{"formula": "GdPt2Si2", "sg": "P4/nmm", "xc": "r²SCAN", "ΔHf [eV atom⁻¹]": -1.15}